Computed values

RPBE gives Co_6/TiN(111) with 1 ML O in the next-layer N sites and H bonded to 1/3 of the O (lowest-energy isomer identified, without surface reaction) (remark: the same calculation in r2SCAN+rVV10 missed its lab check; a larger cell may hold a lower, longer shape; rests on an intact structure that is metastable against reacting with the surface; a cluster changed between flat and heaped in this method; an idealized termination; the flat form isn't level) a binding energy per atom relative to isolated adatoms (positive = bound) of 1.49 eV, an energy to remove one atom from the cluster as an isolated adatom of 2.39 eV, an energy per atom above the bulk-metal reference of 1.80 eV, a binding energy per atom relative to free atoms (positive = bound) of 2.55 eV, a fragmentation energy into adsorbed clusters of 4 and 2 atoms of 3.35 eV and a fragmentation energy into adsorbed clusters of 3 and 3 atoms of 3.49 eV. r2SCAN+rVV10 predicts that 3-atom In nanocluster on adsorbate-free beta-Si$_{3}$N$_{4}$(0001) (lowest-energy isomer identified, without surface reaction) (remark: this method missed its lab check; the surface is metastable, as it has a lower form) has a binding energy per atom relative to isolated adatoms (positive = bound) of 0.08 eV, an energy to remove one atom from the cluster as an isolated adatom of -0.43 eV and a binding energy per atom relative to free atoms (positive = bound) of 3.17 eV. PBEsol gives Nb_4 cluster adsorbed on Ag(111) (lowest-energy isomer identified, without surface reaction) (remark: the same calculation in r2SCAN+rVV10 missed its lab check) a binding energy per atom relative to isolated adatoms (positive = bound) of 2.57 eV, an energy to remove one atom from the cluster as an isolated adatom of 3.50 eV, an energy per atom above the bulk-metal reference of 2.04 eV and a fragmentation energy into adsorbed clusters of 2 and 2 atoms of 2.84 eV. HSE06+D3(BJ)//r2SCAN+rVV10 predicts that 2-atom Ta cluster on H-passivated Si(111) with one H per surface Si atom (putative ground state, reactive adsorption included) (remark: the same calculation in r2SCAN+rVV10 missed its lab check; it reacts with the surface, and a lower structure may well be missing) has a binding energy per atom relative to isolated adatoms (positive = bound) of 0.66 eV. r2SCAN+rVV10 predicts that a 3-atom Ti cluster on hydroxylated α-Al2O3(0001), with 15.3 bridging OH per nm² (lowest form found, including any reaction with the surface) (remark: this method missed its lab check; includes the adatoms' reaction with the surface's H; it reacts with the surface, and a lower structure may well be missing) has a binding energy per atom relative to isolated adatoms (positive = bound) of -0.94 eV. r2SCAN+rVV10 predicts that Ni_5 on a bare (110)-oriented rutile TiO$_{2}$ substrate (lowest-energy isomer identified, without surface reaction) (remark: this method missed its lab check; depends on the slab's thickness) has a binding energy per atom relative to isolated adatoms (positive = bound) of 0.70 eV, an energy to remove one atom from the cluster as an isolated adatom of 1.28 eV, an energy per atom above the bulk-metal reference of 1.50 eV, a binding energy per atom relative to free atoms (positive = bound) of 3.35 eV and a fragmentation energy into adsorbed clusters of 3 and 2 atoms of 1.40 eV. PBEsol gives 3-atom Zn nanocluster on adsorbate-free beta-Mo$_{2}$N(001) (lowest-energy isomer identified, without surface reaction) (remark: the same calculation in r2SCAN+rVV10 missed its lab check) a binding energy per atom relative to isolated adatoms (positive = bound) of -0.04 eV, an energy to remove one atom from the cluster as an isolated adatom of 0.40 eV, an energy per atom above the bulk-metal reference of -0.16 eV and a binding energy per atom relative to free atoms (positive = bound) of 1.74 eV. rev-vdW-DF2 predicts that a supported Mg_6 cluster on bare GaAs(110) (lowest-energy isomer identified, without surface reaction) (remark: the same calculation in r2SCAN+rVV10 missed its lab check; the flat form isn't level) has a binding energy per atom relative to isolated adatoms (positive = bound) of 0.04 eV, an energy to remove one atom from the cluster as an isolated adatom of 0.00 eV, an energy per atom above the bulk-metal reference of 0.04 eV, a binding energy per atom relative to free atoms (positive = bound) of 1.33 eV and a fragmentation energy into adsorbed clusters of 3 and 3 atoms of 0.21 eV. HSE06+D3(BJ)//r2SCAN+rVV10 predicts that a supported Al_4 cluster on bare GaN(10$\bar{1}$0) (lowest-energy isomer identified, without surface reaction) (remark: the same calculation in r2SCAN+rVV10 missed its lab check; the intact adatom is only metastable; the program warned about an electronic state) has a binding energy per atom relative to isolated adatoms (positive = bound) of 0.63 eV. rev-vdW-DF2 gives a 2-atom In cluster on bare Ge(100), with buckled dimers (p(2×2)) (lowest form found, unreacted with the surface) (remark: the same calculation in r2SCAN+rVV10 missed its lab check; may include a change of the surface itself) a binding energy per atom relative to isolated adatoms (positive = bound) of 0.09 eV, an energy to remove one atom from the cluster as an isolated adatom of 0.19 eV and a binding energy per atom relative to free atoms (positive = bound) of 2.54 eV. rev-vdW-DF2 gives Pd6 cluster on freestanding monolayer MoS$_{2}$ with one in 16 top S atoms missing (lowest-energy isomer identified, without surface reaction) (remark: the same calculation in r2SCAN+rVV10 missed its lab check; each separated part has a vacancy of its own) a binding energy per atom relative to isolated adatoms (positive = bound) of -1.10 eV, an energy to remove one atom from the cluster as an isolated adatom of -0.63 eV, a fragmentation energy into adsorbed clusters of 4 and 2 atoms of -0.17 eV and a fragmentation energy into adsorbed clusters of 3 and 3 atoms of 0.06 eV. r2SCAN+rVV10 predicts that Nb_2 on α-cristobalite SiO$_{2}$(101) with 4.9 F/nm² (lowest-energy isomer identified, without surface reaction) (remark: this method missed its lab check; rests on an intact structure that is metastable against reacting with the surface; the flat form isn't level) has a binding energy per atom relative to isolated adatoms (positive = bound) of 2.00 eV, an energy to remove one atom from the cluster as an isolated adatom of 4.00 eV, an energy per atom above the bulk-metal reference of 4.31 eV and a binding energy per atom relative to free atoms (positive = bound) of 2.45 eV. rev-vdW-DF2 predicts that Bi_5/ML-MoTe$_{2}$ (ML = monolayer) (lowest-energy isomer identified, without surface reaction) (remark: the same calculation in r2SCAN+rVV10 missed its lab check) has a binding energy per atom relative to isolated adatoms (positive = bound) of 1.84 eV, an energy to remove one atom from the cluster as an isolated adatom of 1.45 eV, a binding energy per atom relative to free atoms (positive = bound) of 2.30 eV and a fragmentation energy into adsorbed clusters of 3 and 2 atoms of 2.09 eV.